Relaxed structures from a DFT study of the etch step (*O)Si(CH3)3 + HF(g) + NH3(g) → *OH + NH3(g) + SiF(CH3)3(g) (HF breaking the last Si-O back bond, with NH3 as the proton's relay) on α-cristobalite SiO2(101) with 4.9 single silanols per nm²

They can include metastable forms, forms that only their symmetry keeps from distorting, and reference structures, such as a clean host or a free molecule. Many lattices were held, and may come from another functional. Learned potentials proposed many of the starting structures, and made any amorphous part.

A slab (3 C, 1 F, 28 H, 1 N, 64 O and 33 Si atoms), relaxed in r2SCAN+rVV10 with the first 40 atoms held:
130
Lattice="12.8567 0 0 -2.0524 12.6918 0 0 0 27.5" pbc="T T F"
H 7.08 2.814 6
H 3.353 5.987 6
H -0.375 9.16 6
H 8.755 12.333 6
H 1.73 0.184 6.474
H 10.859 3.357 6.474
H 7.132 6.53 6.474
H 3.405 9.703 6.474
O 5.86 1.102 7.332
O 2.133 4.275 7.332
O 11.262 7.448 7.332
O 7.535 10.621 7.332
Si 6.589 2.542 7.355
Si 2.862 5.715 7.355
Si -0.866 8.888 7.355
Si 8.264 12.061 7.355
Si 2.254 0.295 7.843
O 9.267 0.518 7.773
Si 11.383 3.467 7.843
O 5.539 3.691 7.773
Si 7.656 6.64 7.843
O 1.812 6.864 7.773
Si 3.929 9.813 7.843
O 10.941 10.037 7.773
O 0 2.816 7.898
O 9.129 5.989 7.898
O 5.402 9.162 7.898
O 1.675 12.335 7.898
Si 5.232 0.017 8.345
O 2.383 1.84 8.29
Si 1.505 3.19 8.345
O 11.512 5.013 8.29
Si 10.634 6.363 8.345
O 7.785 8.186 8.29
Si 6.907 9.536 8.345
O 4.058 11.358 8.29
O 7.806 2.577 8.414
O 4.078 5.75 8.414
O 0.351 8.923 8.414
O 9.481 12.096 8.414
Si 9.113 1.724 8.839
Si 10.768 11.235 8.846
O 10.409 2.684 8.863
Si 5.378 4.891 8.857
O 6.68 5.848 8.865
Si 1.65 8.066 8.856
O 2.956 9.019 8.868
O -0.773 12.179 8.87
O 1.559 3.827 9.826
O 10.684 7.018 9.817
O 6.908 10.168 9.833
O 5.258 0.6 9.855
O 8.973 1.139 10.333
O 10.441 10.649 10.312
O 5.201 4.317 10.359
O 1.458 7.501 10.361
O 0.219 2.071 11.226
O 9.234 5.316 11.176
Si 4.653 0.35 11.334
Si 0.945 3.518 11.281
Si 10.026 6.726 11.252
O 5.537 8.486 11.302
Si 6.308 9.911 11.306
O 1.818 11.626 11.357
O -0.124 4.679 11.637
O 8.994 7.906 11.626
O 3.642 1.558 11.683
O -0.334 10.082 11.735
O 5.294 11.096 11.717
Si 9.506 1.377 11.839
Si 11.066 10.77 11.796
Si 5.703 4.496 11.893
Si 1.936 7.663 11.899
O 10.964 0.743 12.102
O 7.19 3.896 12.097
O 3.424 7.074 12.107
O 9.614 2.941 12.223
O -1.604 12.317 12.221
Si 8.733 4.289 12.33
O 5.803 6.06 12.297
Si 1.091 10.557 12.336
O 5.835 0.367 12.442
Si 12.532 1.035 12.356
O 2.106 3.56 12.403
O 11.188 6.702 12.377
Si 4.964 7.435 12.398
O 2.006 9.207 12.382
O 7.509 9.939 12.39
O 8.443 0.63 12.783
Si 3.414 2.692 12.825
Si -0.359 5.828 12.751
O 0.919 6.817 12.838
Si 8.795 9.039 12.765
O 10.099 9.992 12.839
Si 5.153 12.285 12.808
O 4.691 3.694 12.86
O -0.084 1.689 13.828
O 8.953 4.989 13.79
O 0.841 11.09 13.822
O 5.101 8.094 13.89
H 9.861 4.947 14.127
H 0.827 1.652 14.162
O -0.728 5.14 14.184
H 6.011 8.215 14.196
O 8.43 8.333 14.189
O 3.059 2.041 14.256
H 8.723 7.421 14.305
O 5.145 11.69 14.313
H 1.35 11.821 14.297
H -0.339 4.275 14.363
H 3.599 1.301 14.638
H 8.147 12.578 14.672
H 2.236 9.73 14.84
H 3.876 10.047 14.847
H 7.85 2.063 14.975
F 2.247 12.604 15.172
N 2.997 10.177 15.354
H 2.765 11.245 15.382
H 7.95 11.027 15.496
C 7.715 12.095 15.552
H 6.341 1.532 15.738
Si 5.879 12.366 15.668
C 7.433 1.46 15.785
H 3.081 9.781 16.285
H 8.222 12.497 16.434
H 7.761 1.9 16.732
H 5.369 10.36 17.074
C 5.229 11.444 17.157
H 4.176 11.667 17.353
H 5.791 11.763 18.041

A slab (3 C, 1 F, 28 H, 1 N, 64 O and 33 Si atoms), relaxed in r2SCAN+rVV10 with the first 40 atoms held:
130
Lattice="12.8567 0 0 -2.0524 12.6918 0 0 0 27.5" pbc="T T F"
H 7.08 2.814 6
H 3.353 5.987 6
H -0.375 9.16 6
H 8.755 12.333 6
H 1.73 0.184 6.474
H 10.859 3.357 6.474
H 7.132 6.53 6.474
H 3.405 9.703 6.474
O 5.86 1.102 7.332
O 2.133 4.275 7.332
O 11.262 7.448 7.332
O 7.535 10.621 7.332
Si 6.589 2.542 7.355
Si 2.862 5.715 7.355
Si -0.866 8.888 7.355
Si 8.264 12.061 7.355
Si 2.254 0.295 7.843
O 9.267 0.518 7.773
Si 11.383 3.467 7.843
O 5.539 3.691 7.773
Si 7.656 6.64 7.843
O 1.812 6.864 7.773
Si 3.929 9.813 7.843
O 10.941 10.037 7.773
O 0 2.816 7.898
O 9.129 5.989 7.898
O 5.402 9.162 7.898
O 1.675 12.335 7.898
Si 5.232 0.017 8.345
O 2.383 1.84 8.29
Si 1.505 3.19 8.345
O 11.512 5.013 8.29
Si 10.634 6.363 8.345
O 7.785 8.186 8.29
Si 6.907 9.536 8.345
O 4.058 11.358 8.29
O 7.806 2.577 8.414
O 4.078 5.75 8.414
O 0.351 8.923 8.414
O 9.481 12.096 8.414
Si 9.113 1.725 8.841
Si 10.769 11.235 8.846
O 10.409 2.684 8.863
Si 5.378 4.892 8.857
O 6.68 5.848 8.864
Si 1.648 8.066 8.854
O 2.955 9.018 8.868
O -0.773 12.179 8.87
O 1.552 3.834 9.821
O 10.69 7.021 9.814
O 6.929 10.153 9.838
O 5.256 0.587 9.864
O 8.969 1.149 10.338
O 10.442 10.656 10.316
O 5.199 4.321 10.36
O 1.439 7.496 10.354
O 0.211 2.075 11.222
O 9.216 5.331 11.163
Si 10.017 6.734 11.242
Si 4.647 0.349 11.346
Si 0.932 3.526 11.274
O 5.495 8.515 11.308
Si 6.303 9.918 11.303
O 1.783 11.64 11.368
O -0.143 4.685 11.627
O 8.989 7.922 11.599
O 3.658 1.574 11.696
O 5.326 11.147 11.665
Si 9.491 1.402 11.847
O -0.353 10.086 11.767
Si 11.05 10.781 11.806
Si 5.693 4.517 11.894
Si 1.917 7.659 11.892
O 10.948 0.764 12.11
O 7.179 3.917 12.108
O 3.401 7.058 12.085
O 9.609 2.968 12.222
O -1.625 12.328 12.238
Si 8.722 4.312 12.327
O 5.795 6.085 12.284
Si 1.083 10.553 12.345
Si 12.516 1.052 12.361
O 2.097 3.579 12.387
O 11.17 6.705 12.376
Si 4.932 7.445 12.392
O 1.997 9.205 12.363
O 7.482 9.917 12.414
O 5.814 0.33 12.474
Si -0.377 5.83 12.746
O 8.409 0.685 12.796
Si 3.404 2.718 12.824
O 0.898 6.821 12.835
Si 8.786 9.027 12.762
O 10.07 10.008 12.842
Si 5.164 12.29 12.802
O 4.677 3.725 12.865
O -0.089 1.723 13.825
O 8.95 5.027 13.781
O 0.863 11.071 13.846
O 5.029 8.089 13.892
H 0.828 1.707 14.144
H 9.859 4.983 14.115
O -0.747 5.133 14.175
H 8.704 7.357 14.244
H 5.925 8.221 14.23
O 8.464 8.292 14.179
O 3.022 2.083 14.254
H -0.372 4.259 14.34
O 5.207 11.612 14.271
H 1.323 11.849 14.285
H 8.306 11.826 14.414
H 3.563 1.354 14.658
H 3.784 10.141 14.919
H 9.982 0.759 14.99
H 2.136 9.891 15.022
C 7.874 12.391 15.246
F 2.189 12.687 15.189
N 2.946 10.319 15.479
H 2.727 11.403 15.467
Si 6.147 11.831 15.641
H 6.941 9.503 15.875
H 8.514 12.226 16.12
H 7.252 1.34 16.188
H 3.07 9.948 16.414
C 6.293 10.16 16.465
H 5.355 9.629 16.646
C 7.316 0.379 16.709
H 6.289 0.082 16.942
H 6.78 10.283 17.438
H 7.85 0.544 17.65

A slab (3 C, 1 F, 28 H, 1 N, 64 O and 33 Si atoms), relaxed in r2SCAN+rVV10 with the first 40 atoms held:
130
Lattice="12.8567 0 0 -2.0524 12.6918 0 0 0 27.5" pbc="T T F"
H 7.08 2.814 6
H 3.353 5.987 6
H -0.375 9.16 6
H 8.755 12.333 6
H 1.73 0.184 6.474
H 10.859 3.357 6.474
H 7.132 6.53 6.474
H 3.405 9.703 6.474
O 5.86 1.102 7.332
O 2.133 4.275 7.332
O 11.262 7.448 7.332
O 7.535 10.621 7.332
Si 6.589 2.542 7.355
Si 2.862 5.715 7.355
Si -0.866 8.888 7.355
Si 8.264 12.061 7.355
Si 2.254 0.295 7.843
O 9.267 0.518 7.773
Si 11.383 3.467 7.843
O 5.539 3.691 7.773
Si 7.656 6.64 7.843
O 1.812 6.864 7.773
Si 3.929 9.813 7.843
O 10.941 10.037 7.773
O 0 2.816 7.898
O 9.129 5.989 7.898
O 5.402 9.162 7.898
O 1.675 12.335 7.898
Si 5.232 0.017 8.345
O 2.383 1.84 8.29
Si 1.505 3.19 8.345
O 11.512 5.013 8.29
Si 10.634 6.363 8.345
O 7.785 8.186 8.29
Si 6.907 9.536 8.345
O 4.058 11.358 8.29
O 7.806 2.577 8.414
O 4.078 5.75 8.414
O 0.351 8.923 8.414
O 9.481 12.096 8.414
Si 9.108 1.724 8.849
Si 1.645 8.065 8.847
O 10.411 2.677 8.864
Si 5.377 4.892 8.857
O 6.681 5.846 8.865
O 2.954 9.014 8.871
Si 10.778 11.239 8.851
O -0.772 12.19 8.866
O 5.278 0.635 9.833
O 1.547 3.829 9.824
O 10.703 7.003 9.816
O 6.91 10.132 9.852
O 1.386 7.483 10.333
O 8.926 1.175 10.354
O 5.183 4.328 10.361
O 10.552 10.686 10.35
O 9.212 5.37 11.234
Si 4.644 0.392 11.292
O 0.117 2.161 11.261
Si 0.909 3.575 11.277
Si 10.029 6.77 11.253
Si 6.301 9.901 11.334
O 1.787 11.674 11.29
O 5.504 8.491 11.354
O 3.62 1.598 11.611
O -0.11 4.778 11.621
O 9.043 8.003 11.553
O 5.305 11.123 11.686
Si 1.928 7.651 11.843
Si 9.435 1.39 11.875
Si 5.692 4.507 11.892
Si 11.081 10.855 11.87
O 3.393 6.997 11.965
O -0.302 10.208 11.997
O 10.901 0.746 12.086
O 7.176 3.9 12.074
O 9.57 2.953 12.286
O 5.784 6.063 12.322
O 2.056 9.207 12.273
Si 1.224 10.59 12.349
O -1.632 12.415 12.293
O 5.797 0.392 12.419
Si 12.447 1.103 12.376
O 2.078 3.581 12.393
Si 8.708 4.319 12.365
O 11.186 6.757 12.383
Si 4.896 7.414 12.404
O 7.481 9.902 12.442
O 8.387 0.63 12.831
Si 3.396 2.714 12.767
Si -0.36 5.895 12.767
Si 8.818 9.049 12.772
Si 5.098 12.272 12.81
O 4.68 3.689 12.857
O 0.927 6.879 12.865
O 10.07 10.077 12.856
O 8.984 4.958 13.839
O -0.115 1.714 13.863
O 4.889 8.01 13.906
O 1.411 11.125 13.878
H -0.415 2.613 14.05
H 8.73 5.882 13.995
O 8.676 8.167 14.119
H 1.37 12.072 14.057
O 3.146 1.963 14.193
O -0.612 5.157 14.198
O 4.949 11.628 14.27
H 2.213 1.899 14.438
H 3.945 8.264 14.413
H 11.315 5.14 14.462
H 5.886 8.392 14.834
H 7.96 8.396 14.753
H 1.987 7.995 14.945
H 2.472 9.562 14.892
N 2.765 8.619 15.144
H 7.299 1.905 15.185
H 7.699 12.678 15.27
F 6.549 8.665 15.536
H 5.705 1.331 15.683
Si 5.331 12.196 15.791
C 6.776 1.262 15.9
H 7.499 11.045 15.929
C 7.17 12.084 16.021
H 2.935 8.6 16.144
H 3.358 11.113 16.823
H 6.941 1.681 16.898
H 4.805 10.068 16.903
C 4.439 11.095 16.996
H 7.472 12.447 17.008
H 4.612 11.418 18.027

A slab (3 C, 1 F, 28 H, 1 N, 64 O and 33 Si atoms), relaxed in r2SCAN+rVV10 with the first 40 atoms held:
130
Lattice="12.8567 0 0 -2.0524 12.6918 0 0 0 27.5" pbc="T T F"
H 7.08 2.814 6
H 3.353 5.987 6
H -0.375 9.16 6
H 8.755 12.333 6
H 1.73 0.184 6.474
H 10.859 3.357 6.474
H 7.132 6.53 6.474
H 3.405 9.703 6.474
O 5.86 1.102 7.332
O 2.133 4.275 7.332
O 11.262 7.448 7.332
O 7.535 10.621 7.332
Si 6.589 2.542 7.355
Si 2.862 5.715 7.355
Si -0.866 8.888 7.355
Si 8.264 12.061 7.355
Si 2.254 0.295 7.843
O 9.267 0.518 7.773
Si 11.383 3.467 7.843
O 5.539 3.691 7.773
Si 7.656 6.64 7.843
O 1.812 6.864 7.773
Si 3.929 9.813 7.843
O 10.941 10.037 7.773
O 0 2.816 7.898
O 9.129 5.989 7.898
O 5.402 9.162 7.898
O 1.675 12.335 7.898
Si 5.232 0.017 8.345
O 2.383 1.84 8.29
Si 1.505 3.19 8.345
O 11.512 5.013 8.29
Si 10.634 6.363 8.345
O 7.785 8.186 8.29
Si 6.907 9.536 8.345
O 4.058 11.358 8.29
O 7.806 2.577 8.414
O 4.078 5.75 8.414
O 0.351 8.923 8.414
O 9.481 12.096 8.414
Si 9.107 1.723 8.848
Si 1.645 8.065 8.842
Si 10.777 11.237 8.847
O 10.411 2.675 8.866
Si 5.378 4.892 8.857
O 6.681 5.847 8.865
O 2.953 9.016 8.87
O -0.773 12.191 8.868
O 5.285 0.641 9.831
O 1.512 3.828 9.829
O 10.72 7.006 9.812
O 6.91 10.136 9.855
O 8.928 1.157 10.348
O 1.396 7.474 10.324
O 10.549 10.651 10.331
O 5.193 4.324 10.361
O 9.278 5.345 11.237
Si 4.669 0.4 11.298
O 0.192 2.153 11.345
Si 0.931 3.594 11.314
Si 10.068 6.759 11.258
Si 6.332 9.888 11.348
O 1.808 11.687 11.295
O 5.541 8.476 11.354
O 3.65 1.604 11.634
O 9.055 7.972 11.555
O -0.098 4.774 11.699
O 5.329 11.091 11.747
Si 1.97 7.654 11.818
Si -1.744 10.809 11.837
Si 9.463 1.36 11.861
Si 5.739 4.498 11.88
O 3.429 6.982 11.923
O -0.265 10.166 11.934
O 10.929 0.699 12.046
O 7.224 3.887 12.033
O 2.121 9.214 12.228
O -1.6 12.369 12.248
O 9.607 2.918 12.271
O 5.829 6.052 12.313
Si 1.248 10.571 12.32
O 5.835 0.398 12.413
Si 12.47 1.052 12.371
O 2.152 3.64 12.371
Si 8.757 4.289 12.355
O 11.228 6.777 12.381
Si 4.925 7.391 12.387
O 7.521 9.879 12.447
O 8.433 0.6 12.836
Si 3.436 2.743 12.768
Si -0.317 5.936 12.814
Si 8.855 9.019 12.778
O 10.118 10.039 12.845
Si 5.122 12.271 12.837
O 4.747 3.68 12.865
O 0.976 6.916 12.862
O 9.013 4.903 13.84
O -0.16 1.687 13.862
O 4.901 7.971 13.897
O 1.388 11.074 13.865
H 8.806 5.837 14.001
O 8.752 8.16 14.138
H 1.346 12.016 14.067
O 3.149 2.021 14.2
O -0.501 5.35 14.31
O 4.942 11.68 14.316
H 3.967 8.221 14.389
H 2.223 2.056 14.471
H 11.475 5.015 14.514
H 12.225 1.283 14.594
H 7.982 8.241 14.744
H 1.979 7.913 14.875
H 5.918 8.047 14.883
H 2.424 9.49 14.882
N 2.736 8.548 15.118
H 7.622 1.893 15.375
H 4.763 0.702 15.646
F 6.616 8.119 15.595
H 9.029 0.882 15.708
Si 4.898 12.242 15.879
C 7.997 1.085 16.011
H 2.869 8.498 16.122
H 2.494 11.744 16.26
C 3.13 12.633 16.313
H 5.005 9.96 16.845
H 6.604 10.669 16.754
H 8.014 1.454 17.041
C 5.557 10.895 16.973
H 5.117 0.332 17.334
H 5.486 11.186 18.026
